formula  space group  system  theory  remark  result
N_O in amorphous In-Zn oxide (In:Zn = 1:5)  -  O site with bond lengths of 2.08, 2.08 Å (O–Zn) and 2.20, 2.31 Å (O–In) before defect formation, ε$_F$ at the CBM, μ = ½E(N$_2$) and ½E(O$_2$)  HSE06 (relaxed in HSE06)  a learned potential made the glass; not checked against measurements, and a related check on crystals missed; one site in one model  E$_f$ (q = +1) 5.30 eV; E$_f$ (q = 0) 4.68 eV; E$_f$ (q = -1) 3.80 eV
CHCCHCCH* on Ru(0001)  -  -  rev-vdW-DF2  this method missed its lab check  formation energy referenced to gas-phase CH$_4$ and H$_2$ 4.47 eV
surface-bound CHC on aluminum-terminated θ-CuAl$_2$(001)  -  -  rev-vdW-DF2  this method missed its lab check; the surface itself rearranges  formation energy referenced to gas-phase CH$_4$ and H$_2$ 3.26 eV
hafnium carbide  Fm$\bar{3}$m  neutral missing C atom, chemical potentials bounded by the elemental phases or spontaneous vacancy formation, competing compounds not considered  optB86b-vdW on r2SCAN geometries  not checked against measurements  formation energy under Hf-rich conditions 0.00 eV; formation energy under C-rich conditions 1.42 eV
an O vacancy near the interface of HfO2/SiO2 on Si(110)  -  2.9 Å into the amorphous HfO2 from interface 2, the first interface of SiO2 with HfO2, at a site bonded to 4 Hf, Fermi level at the VBM of Si, against O2 molecules  HISS  one site in one model; the defect moves or rebonds away from this site; a lower structure may be missing; not checked against measurements  E$_f$ (q = +2) 2.15 eV
Co(CH$_2$CHCH$_2$)* on Si-terminated CoSi$_2$(111)  -  -  rev-vdW-DF2  this method missed its lab check  formation energy relative to Co(s), CH$_4$(g) and H$_2$(g) 1.66 eV
Mo(CO)5 adsorbed on Si-terminated tetragonal MoSi2(112) precovered with 15.7 Si per nm²  -  1.65 nm² cell  optB88-vdW//rev-vdW-DF2  the same calculation in rev-vdW-DF2 missed its lab check on clean surfaces; the search may have missed a lower arrangement of the layer; the layer is metastable  formation energy (reference phases: Mo(s), CH$_4$(g), H$_2$O(g), H$_2$(g)) 7.62 eV; adsorption energy penalty vs. the clean surface (positive = weaker binding) -0.13 eV
CHCHCH adsorbate on the Al/Ni-terminated NiAl(110) facet  -  -  optB88-vdW//rev-vdW-DF2  the same calculation in rev-vdW-DF2 missed its lab check  formation energy referenced to gas-phase CH$_4$ and H$_2$ 3.71 eV